clean Cu(111), N atom (bonded to H, N and C) of intact adsorbed benzotriazole, coverage 1.14 per nm²
functional: r2SCAN ΔSCF on r2SCAN+rVV10 geometries
remark: not checked against measurements
core-level N 1s binding-energy shift (relative to N bonded to H, C and N in gaseous benzotriazole, after adding the adsorbate-free surface's work function): -1.03 eV
initial-state part of the N 1s shift (relative to N bonded to H, C and N in gaseous benzotriazole, after adding the adsorbate-free surface's work function): 1.92 eV
final-state (screening) part of the N 1s shift (relative to N bonded to H, C and N in gaseous benzotriazole, after adding the adsorbate-free surface's work function): -2.95 eV

complex of one oxygen vacancy and 2 hydrogen atoms near the a-Al₂O₃/a-InGaZn₄O₇ interface, 6.4 Å into the amorphous InGaZn4O7 from interface 1
functional: HSE06 hybrid DFT
remark: one site in one model; a lower structure may be missing; the passivant doesn't stay bonded at the defect; includes a wider rearrangement of the stack; not checked against measurements
binding energy (positive if bound) relative to 2 free H atoms (Fermi level at the VBM of amorphous InGaZn4O7): 10.31 eV
binding energy (positive if bound) relative to 2 free H atoms (Fermi level at mid-gap of amorphous InGaZn4O7): 7.84 eV

bare Mo(110), surface Mo atom (bonded to 10 Mo, and to I of the adsorbate; level with the adsorbate-free surface's top heavy atom; one of 3 alike) beside reacted HI (split into I (on Mo) and H (on Mo)), coverage 0.89 per nm²
functional: r2SCAN+rVV10
remark: other products may be lower
shortest bond length Mo-Mo: 2.67 Å
longest bond length Mo-Mo: 3.19 Å
bond length Mo-I (to the adsorbate): 2.84 Å

bare RuAl(110), surface Ru atom (bonded to 6 Al and 4 Ru, and to W of the adsorbate; 0.4 Å below the adsorbate-free surface's top heavy atom) beside intact adsorbed WF6, coverage 1.00 per nm²
functional: r2SCAN+rVV10
remark: partly dissociated, with a bond stretched by over 18%; at best metastable, as a reacted form is lower
shortest bond length Ru-Al: 2.43 Å
longest bond length Ru-Al: 2.74 Å
shortest bond length Ru-Ru: 2.65 Å
longest bond length Ru-Ru: 3.03 Å
bond length Ru-W (to the adsorbate): 2.33 Å

transition state for gas-phase abstraction from RhCl₃ by atomic hydrogen to give RhCl₂ and HCl, doublet path
functional: ωB97X-D3(BJ)
magnitude of the imaginary frequency: 768 cm-1
Rh-H distance (additional bond between the two reactants): 1.59 Å
Rh-H Mayer bond order (additional bond between the two reactants): 0.57
total Hirshfeld charge on the first reactant's atoms: -0.07 e
net spin population on the first reactant's atoms: 1.01

Si-terminated ZrSi₂(021) slab with one F atom substituted for Si in its uppermost atomic plane, axes c < a < b, F relaxes off the site
functional: rev-vdW-DF2
height of F above the clean surface's top atoms: 0.34 Å
displacement of F from the lattice site: 1.74 Å
distance from F to the nearest Zr: 2.19 Å
Bader charge of F: -0.77 e
largest displacement of a host atom: 0.17 Å

chlorinated monoclinic HfO2(-111), with 2.3 terminal Cl and 6.9 bridging Cl per nm², recoil ejection of Cl from the surface, kick along the outward normal to the Cl atom, which has 2 Cl-Hf bonds to the surface and lies 0.69 Å below the highest atom, 1.31 nm² cell at 0 K, one trajectory after a recoil of 6.276 eV
functional: r2SCAN molecular dynamics
rise of the Cl (at 9.17 fs): 0.52 Å
rise of the Cl (at 19.6 fs): 1.06 Å
rise of the Cl (at 29.52 fs): 1.50 Å
rise of the Cl (at 43.26 fs): 2.03 Å
rise of the Cl (at 59.35 fs): 2.55 Å
rise of the Cl (at 77.29 fs): 3.05 Å

otherwise H-terminated GaN(0001) slab with its in-plane lattice constants strained by +1.5%, reaction NH3(g) + CH3* → NH2* + CH4(g) (exchange with a surface group; the molecule's H atom bonds to the surface group's C atom, and the rest of the molecule stays on the surface) at a surface Ga atom, H on three top atoms in four, a neighbouring Ga bears H, 1.08 nm² cell
functional: rev-vdW-DF2//r2SCAN+rVV10
remark: not checked against measurements
adsorption energy before reaction (negative if bound): -1.71 eV
reaction energy (from the separated reactants to the separated products): -0.63 eV
reaction energy (from the separated reactants to the adsorbed products, before desorption): -0.54 eV
desorption energy of the gaseous product: -0.10 eV

Lu-site vacancy at the Lu/Si-terminated surface of the CrB-type LuSi(001) slab, ideal cut
functional: r2SCAN meta-GGA
remark: not checked against measurements; this ideal face wouldn't be stable in equilibrium
Vineyard attempt frequency (along [100]): 8.6 THz
magnitude of the saddle's imaginary frequency (along [100]): 1.3 THz

the reaction HBr* → Br* + H* on Si-terminated C54-TiSi2(111)
functional: harmonic transition-state theory on optB88-vdW//rev-vdW-DF2
remark: the same calculation in rev-vdW-DF2 missed its lab check on barriers; the saddle is mainly another motion than the bond's breaking
log10 of the forward rate constant in s⁻¹ (200 °C): 12.1
log10 of the forward rate constant in s⁻¹ (300 °C): 12.1
log10 of the forward rate constant in s⁻¹ (400 °C): 12.1
log10 of the backward rate constant in s⁻¹ (300 °C, per site at unit coverages): 2.9
log10 of the reaction probability per collision from the gas (300 °C): -0.2

perovskite BaTiO3 with 7 Sn for Ti in 8 formula units, one quasi-random cell, stress-free, space group Pm-3m, pseudocubic axes a ≤ b ≤ c
functional: r2SCAN+rVV10
remark: not checked against measurements
lattice constant a: 4.104 Å
lattice constant b: 4.104 Å
lattice constant c: 4.104 Å
volume per formula unit: 69.14 Å³
mean bond angle at the anions that join octahedra: 180.0 degrees

B1-phase GaN with Ca occupying 25% and Ti occupying 25% of cation sites, stress-free, one quasi-random Ga24Ca12Ti12N48 cell
functional: DFT-LDA
remark: the same calculation in r2SCAN+rVV10 missed its lab check
energy relative to the wurtzite phase: 200.8 meV per formula unit

intermediate in the aqueous oxidation of the Si-Si bond of SiF-Si under the dimer of a nine-atom cage cut from Si(100) and capped with H (a cluster model of silicon) by HO2⁻, 3 further explicit waters, etchant at 1 mol/L, multistep oxidation; at this point: adduct
functional: ωB97M-V/SMD//B3LYP-D4
Si-Si Wiberg bond order (bond to the leaving group): 0.91
intrinsic atomic orbital charge on the central Si: 0.78 e
intrinsic atomic orbital charge on the leaving Si: 0.17 e
Si-O Wiberg bond order (new bond): 0.62

TS2 of Si-N scission by H₂SO₄(aq) (silicon nitride modeled as the cluster Si(OH)₃-NH₂), 3 further explicit waters, etchant at 1 mol/L, its parts already together, associative path; at this point: Si-N breaks and 2 H transfers
functional: ωB97M-V/SMD//B3LYP-D4
Si-N Wiberg bond order (bond to the leaving group): 0.08
intrinsic atomic orbital charge on the central Si: 1.93 e
intrinsic atomic orbital charge on the leaving N: -0.86 e

hexagonal LuAgSi [P6̄2m, hexagonal], r2SCAN structure
functional: r2SCAN+SOC + Boltzmann transport with a constant relaxation time
remark: the same calculation in r2SCAN missed its lab check on Hall coefficients for a constant mean free path; so anisotropic that a polycrystal's value can lie far from the mean
ordinary weak-field Hall coefficient at 295 K (negative if electron-like) (field along a): -46.8 ×10⁻¹⁰ m³/C
ordinary weak-field Hall coefficient at 295 K (negative if electron-like) (field along c): 59.0 ×10⁻¹⁰ m³/C
ordinary weak-field Hall coefficient at 295 K (negative if electron-like) (averaged over directions): -11.5 ×10⁻¹⁰ m³/C

(0001) face of ruthenium with 25% of its hcp hollows filled by oxygen in a 2×2 superstructure, C atom (bonded to 2 H, C and I) of intact adsorbed EtI, coverage 0.99 per nm²
functional: r2SCAN on r2SCAN+rVV10 geometries
Bader charge of C (ground state): -0.17 e
Bader charge of C (with the core hole, counting its charge): -1.11 e
adsorbate's gain of Bader electrons with the core hole (which overstates the charge transfer): 0.79

alpha-quartz SiO2 [P3221], As on Si's site next to interstitial F, in its lowest form at each charge
functional: HSE06 hybrid DFT
remark: it may have changed its form; not checked against measurements
change in formation energy at a hydrostatic volume change of -1.5% (charge 0): 85 meV

Cu atom dissolved interstitially in amorphous In₂O₃, charge +2, Fermi level at mid-gap, mean over cells' lowest sites
functional: DD-PBE0 on r2SCAN geometries
remark: not checked against measurements; a learned potential made the glass
solution energy (against a free Cu atom): -4.88 eV

InGaZnO4 (R3m) with Ta on 11.1% of the Ga sites (1.4×10²¹ cm⁻³), crystal with Ga and Zn in separate layers, periodic array of neutral dopants, at the undoped r2SCAN lattice, no spin-orbit coupling
functional: TASK on r2SCAN geometries
remark: not checked against measurements
number of free electrons per dopant: 2

single Cu adatom on θ-TaN(0001), with a full layer of NH in the places of the next N, unreacted with the surface
functional: r2SCAN+rVV10
remark: this method missed its lab check; the program warned about an electronic state; the slab's magnetism may be an artefact; an idealized termination
binding energy against the free atom (positive if bound): 1.99 eV

heazlewoodite-type Ni₃Se₂, r2SCAN structure
functional: PBEsol + Boltzmann transport with a constant mean free path
remark: the same calculation in r2SCAN missed its lab check
apparent carrier density from the size of the mean Hall coefficient at 295 K: 6.01 ×10²² cm⁻³
Hall mobility at 295 K per nm of mean free path: 0.548 cm²/(V s)

gas-phase reaction RuO4 + cyclo[NHSiH2NHSiH2] → RuO3(cyclo[NSiH2NHSiH2])(OH), second reactant: a molecular model of a silazane ring of two Si; surface modeled: silicon nitride
functional: transition-state theory with Eckart tunneling on ωB97M-V//ωB97X-D3(BJ)
remark: not checked against measurements; a structure keeps a stray imaginary mode; spin-contaminated
log10 of the reaction probability per collision (100 °C, high-pressure limit): -23.6
log10 of the reaction probability per collision (200 °C, high-pressure limit): -19.7
log10 of the reaction probability per collision (300 °C, high-pressure limit): -17.1
log10 of the reaction probability per collision (400 °C, high-pressure limit): -15.2

gaseous CFClBr, name: bromochlorofluoromethyl radical
functional: ωB97X-D3(BJ)
zero-point energy: 0.227 eV

monoclinic ordered In₀.₁₂₅Al₀.₈₇₅N [Cm, monoclinic], K substituting for Al, an ordered alloy, on the 2a site with 4 N neighbours at a mean 1.91 Å
functional: DD-RSH-CAM
remark: a lower state may be missing
zero phonon line (electron capture at charge -1): 2.64 eV
relaxation energy (electron capture at charge -1): 0.86 eV
mean phonon energy (electron capture at charge -1): 68 meV
lower bound on the Huang Rhys factor (electron capture at charge -1): 12.5
classical barrier to nonradiative capture (electron capture at charge -1): 0.93 eV
emission peak if radiative (electron capture at charge -1): 1.79 eV

gas-phase dissociative ionization e⁻ + LaH(vinyl)2 → La(vinyl)2 + H⁺ + 2 e⁻
functional: ωB97M-V//ωB97X-D3(BJ)
remark: not checked against measurements
thermochemical threshold energy at 0 K: 16.53 eV

intermediate in the aqueous oxidation of the Si-Si bond of SiH2(OH)-SiH2F (a cluster model of silicon) by H2O2, 3 further explicit waters, etchant at 1 mol/L, multistep oxidation; at this point: with the bond whole
functional: ωB97M-V/SMD//B3LYP-D4
Si-Si Wiberg bond order (bond to the leaving group): 0.92
intrinsic atomic orbital charge on the central Si: 0.76 e
intrinsic atomic orbital charge on the leaving Si: 0.88 e

fourth transition state in the aqueous cleavage of the Si-N bond of Si(NH2)2F-NHSiH3 (a cluster model of silicon nitride) by HF, 2 further explicit waters, etchant at 1 mol/L, associative path; at this point: H transfer
functional: ωB97M-V/SMD//B3LYP-D4
Si-N Wiberg bond order (bond to the leaving group): 0.45
intrinsic atomic orbital charge on the central Si: 1.85 e
intrinsic atomic orbital charge on the leaving N: -0.95 e

amorphous-like RuO₂ layer on Ru(0001) with 3.8 surface OH per nm² (modelling Ru's native oxide), reaction [C6H6N]* + Ru(tmm)(CO)3 → [C6H6N]Ru(tmm)(CO)2* + CO (Ru(tmm)(CO)3 = tricarbonyl(trimethylenemethane)ruthenium) at a full inhibitor layer of aniline (bound by aniline + OH* → C6H6N* + H2O; 3.8 per nm²), less one molecule per cell,, 1.57 nm² cell, gas at 10 Pa
functional: transition-state theory on r2SCAN+rVV10
remark: not checked against measurements; a spectator ligand has slipped on or left its metal; from a constrained structure, not a true saddle; one patch of a glass that a learned potential made; the true top may be higher; with estimated vibrations
log10 of the prefactor of the reaction from the adsorbed state in s⁻¹ (250 °C): 12.4
log10 of the rate constant of the reaction from the adsorbed state in s⁻¹ (250 °C): -14.1

surface reaction AlH₃I* + Cu* → AlH₂I* + CuH* on the Al-terminated (001) surface of θ-CuAl₂
functional: rev-vdW-DF2
remark: this method puts whole depositions too far uphill; the surface itself rearranges
reaction energy (each species adsorbed separately): 0.08 eV

initially bare Ag(100), after adsorbing 18.1 Br per nm², reaction HBr(g) → Br(surface) + 1/2 H2(g), 1.33 nm² cell
functional: r2SCAN+rVV10
remark: this method missed its lab check; a rebuilt layer, which a real surface needn't reach
mean reaction energy (from zero up to this coverage): -0.89 eV

CH2CH2I adsorbed on W(110)
functional: rev-vdW-DF2
remark: this method missed its lab check; some starts fell apart, so it may be short-lived
formation energy (against CH4(g), HI(g) and H2(g)): 0.05 eV

clean amorphous InGaZnO₄, C atom (in C5H5Mg; bonded to H and 2 C, and to Zn of the surface) of reacted MgCp2 (split into C5H5Mg (on O and Zn) and C5H5 (on In)), coverage 0.86 per nm²
functional: r2SCAN+rVV10
remark: one small patch, and a learned potential made the glass; other products may be lower
bond length C-H: 1.09 Å
bond length C-C: 1.44 Å
bond length C-Zn (to the surface): 2.15 Å
height above the adsorbate-free surface's top heavy atom: 0.5 Å